First-principles data

1. orthorhombic Cs2PdCrS4 [Fddd]: r2SCAN+rVV10 splitting of the top two valence bands 0.03 eV